First-principles data

| compound | space group | system | method | remark | result | experiment |
|---|---|---|---|---|---|---|
| lithium aluminum disulfide (LiAlS₂) | R3m, No. 160 | fixed LiAlSe₂ cell | PBE+D3(BJ) | - | lowest optical phonon frequency at Γ (imaginary shown as negative) 100.0 cm⁻¹ | - |
| α-germanium selenide | Pnma, No. 62 | - | r2SCAN+rVV10 | doubtful: it includes the strain energy of another functional's geometry | formation energy per atom -0.2 eV/atom | formation enthalpy = -50.3 kJ/mol, or -0.26066 eV/atom (298.15 K) |
| rhombohedral Al4C3 | R-3m | +1.2% uniaxial strain along [1-100] | revPBE+D3(BJ) | doubtful | effective mass of electrons 0.33 m₀ | - |
| InBPSb | R3m, No. 160 | - | PET-OMat-S (machine-learned potential) | without LO-TO splitting | highest Γ-point phonon frequency 662 cm⁻¹ | - |
| double perovskite LiSr₂ReO₆ | Fm3̄m, No. 225 | ε_[111] = +1%, uniaxial | DFT (PBEsol) | - | effective mass of electrons 0.89 m₀ | - |
| GaAlAs₂ | P3m1, No. 156 | (0001) biaxial strain, ε∥ = +2%, ε⊥ = 0 | DFT (PBEsol) | - | strain energy Es 9.582 meV atom⁻¹; average in-plane stress (tensile positive) 3.238 GPa | - |
| Ge2SiN4 | R3m | +0.75% biaxial strain in the (0001) plane | PET-OMat-S (machine-learned potential) | - | average volume per atom 10 Å^3/atom | - |
| TaNb₃P₄ | Cc, No. 9 | Cc configuration, 50% heteroatomic pairs | DFT (PBEsol) | - | formation energy per atom -1.1 eV/atom | - |
| In₃Sc₂N₅ | R3̄m, No. 166 | - | DFT (PBE) | - | hole effective mass (harmonic mean over directions) 0.422 m₀ | - |
| PbGeSi₄N₈ | I4̄, No. 82 | - | DFT (PBEsol) | - | hole effective mass (harmonic mean over directions) 1.414 m₀ | - |
| WMoS₄ | P6̄m2, No. 187 | +1.5% biaxial strain parallel to (0001) | GFN1-xTB (tight binding) | doubtful: it relaxed to a cell whose proportions differ from the given one's by over 8% | average volume per atom 18 Å^3/atom | - |
| Ba₂SnTiO₆ | P4mm, No. 99 | initialized in the P4mm phase | rigid-ion Morse (force field) | doubtful | average volume per atom 13 Å^3/atom | - |
| AlSn | P3m1 | - | DFT (PBE) | - | electronic density of states near the Fermi level (within about 0.2 eV) 0.508 states/eV per atom | - |
| LaScAl2O6 | R32 | - | r2SCAN meta-GGA | - | hole effective mass (harmonic mean over directions) 1.030 m₀ | - |
| HfMoNbN₃ | Imm2, No. 44 | at 16 gigapascals | DFT (PBEsol) | - | a 3.025 Å; b lattice parameter 4.310 Å; unit-cell parameter c 9.371 Å; ρ 11.13 g cm⁻³; average nearest-neighbour interatomic distance 2.122 Å; average Mo-site bond length (6 nearest neighbors) 2.192 Å | - |
| SnSi₉ | Imm2, No. 44 | - | DFT (PBEsol) | - | average volume per atom 21 Å^3/atom | - |